Computed values

the reaction CH3CH(CH)CH3* → CH3CH(C)CH3* + H* on Al-terminated γ-TiAl(110) by harmonic transition-state theory on r²SCAN+rVV10//rev-vdW-DF2 (remark: the same calculation in rev-vdW-DF2 missed its lab check on barriers; the slab's lower magnetic state isn't used) -> log10 k_fwd (s⁻¹) at 200 °C 10.1, log10 k_fwd (s⁻¹) at 300 °C 10.6, log10 k_fwd (s⁻¹) at 400 °C 11.0, log10(k_rev/s⁻¹) at 300 °C, per site at unit coverages 5.6
elementary step NH₃* + O* → NH₂* + OH* on Mo(111) by harmonic transition-state theory on RPBE//rev-vdW-DF2 -> log10 of the forward rate constant in s⁻¹ at 200 °C, per site at unit coverages 11.6, log10 of the forward rate constant in s⁻¹ at 300 °C, per site at unit coverages 11.6, log10 of the forward rate constant in s⁻¹ at 400 °C, per site at unit coverages 11.7, log10(k_rev/s⁻¹) at 300 °C, per site at unit coverages 10.6
the reaction Al(N(CH3)2)I* → AlI* + N(CH3)2* on Al-terminated Al3Ta(110) by harmonic transition-state theory on RPBE//rev-vdW-DF2 -> log10 k_fwd (s⁻¹) at 200 °C 1.9, log10 k_fwd (s⁻¹) at 300 °C 3.9, log10 k_fwd (s⁻¹) at 400 °C 5.3
surface reaction HCN* → CN* + H* on the Si-terminated MnP-type RhSi(011) surface (axes b < a < c) by harmonic transition-state theory on optB88-vdW//rev-vdW-DF2 (remark: the same calculation in rev-vdW-DF2 missed its lab check on barriers) -> log10 k_fwd (s⁻¹) at 200 °C 4.1, log10 k_fwd (s⁻¹) at 300 °C 5.7, log10 k_fwd (s⁻¹) at 400 °C 6.9, log10(k_rev/s⁻¹) at 300 °C, per site at unit coverages 2.8, log10 of the reaction probability per gas-surface collision at 300 °C -2.7
Cl loss from SiClN(C(CH₃)(NCH(CH₃)₂))(CH(CH₃)₂)* to give SiN(C(CH₃)(NCH(CH₃)₂))(CH(CH₃)₂)* + Cl* on CoSi(100) (Co/Si-terminated) by harmonic transition-state theory on optB88-vdW//rev-vdW-DF2 (remark: the same calculation in rev-vdW-DF2 missed its lab check on barriers) -> log10 k_fwd (s⁻¹) at 200 °C 10.0, log10 k_fwd (s⁻¹) at 300 °C 10.6, log10 k_fwd (s⁻¹) at 400 °C 11.0, log10(k_rev/s⁻¹) at 300 °C, per site at unit coverages 11.9
transfer of one fluorine atom from adsorbed MoF₂ to the Mo/N-terminated β-Mo₂N(001) surface to leave adsorbed MoF by harmonic transition-state theory on optB88-vdW//rev-vdW-DF2 (remark: the same calculation in rev-vdW-DF2 missed its lab check on barriers) -> log10 k_fwd (s⁻¹) at 200 °C 6.0, log10 k_fwd (s⁻¹) at 300 °C 7.3, log10 k_fwd (s⁻¹) at 400 °C 8.3, log10(k_rev/s⁻¹) at 300 °C, per site at unit coverages 8.7
cleavage of adsorbed SiI₂N(C(CH₃)(NCH₃))(CH₃) into surface-bound N,N'-dimethylacetamidinate and SiI₂ on the silicon-terminated (011) face of IrSi (axes chosen so that b < a < c), Me-amd: N,N'-dimethylacetamidinate by harmonic transition-state theory on RPBE//rev-vdW-DF2 -> log10 k_fwd (s⁻¹) at 200 °C 4.1, log10 k_fwd (s⁻¹) at 300 °C 5.5, log10 k_fwd (s⁻¹) at 400 °C 6.4, log10(k_rev/s⁻¹) at 300 °C, per site at unit coverages -0.7
reaction Pt(CH3)3(Cp)* + H* → Pt(CH3)2(Cp)* + CH4* on Si-terminated PtSi(011) (axes b < a < c) by harmonic transition-state theory on rev-vdW-DF2 (remark: this method missed its lab check on barriers) -> log10 of the forward rate constant in s⁻¹ at 200 °C, per site at unit coverages 2.2, log10 of the forward rate constant in s⁻¹ at 300 °C, per site at unit coverages 3.9, log10 of the forward rate constant in s⁻¹ at 400 °C, per site at unit coverages 5.2, log10(k_rev/s⁻¹) at 300 °C, per site at unit coverages -13.5
the reaction Ir(hfac)* → Ir* + hfac* on Ir(211), hfac: hexafluoroacetylacetonate by harmonic transition-state theory on RPBE//rev-vdW-DF2 (remark: the barrier may be too low, as DFT didn't follow the whole path) -> log10 k_fwd (s⁻¹) at 200 °C 5.6, log10 k_fwd (s⁻¹) at 300 °C 6.9, log10 k_fwd (s⁻¹) at 400 °C 7.8, log10(k_rev/s⁻¹) at 300 °C, per site at unit coverages 5.4
elementary step CHC(O)CH₂O* + * → CHC(O)CHO* + H* on Cu(111) by harmonic transition-state theory on r²SCAN+rVV10//rev-vdW-DF2 (remark: the same calculation in rev-vdW-DF2 missed its lab check on barriers) -> log10 k_fwd (s⁻¹) at 200 °C 2.5, log10 k_fwd (s⁻¹) at 300 °C 4.5, log10 k_fwd (s⁻¹) at 400 °C 5.8, log10(k_rev/s⁻¹) at 300 °C, per site at unit coverages 5.5
Ti(CH₂)(CH₃)* dissociation into Ti(CH₃)* and CH₂* on the N/Ti-terminated TiN(100) surface by harmonic transition-state theory on RPBE//rev-vdW-DF2 -> log10 k_fwd (s⁻¹) at 200 °C -10.9, log10 k_fwd (s⁻¹) at 300 °C -6.7, log10 k_fwd (s⁻¹) at 400 °C -3.8, log10(k_rev/s⁻¹) at 300 °C, per site at unit coverages 11.4
reaction Al(Me-amd)(CH3)2* → Al(CH3)2* + Me-amd* on Rh(111), Me-amd: N,N'-dimethylacetamidinate by harmonic transition-state theory on RPBE//rev-vdW-DF2 -> log10 k_fwd (s⁻¹) at 200 °C 10.8, log10 k_fwd (s⁻¹) at 300 °C 11.3, log10 k_fwd (s⁻¹) at 400 °C 11.7, log10(k_rev/s⁻¹) at 300 °C, per site at unit coverages 7.0, log10 of the reaction probability per gas-surface collision at 300 °C -9.5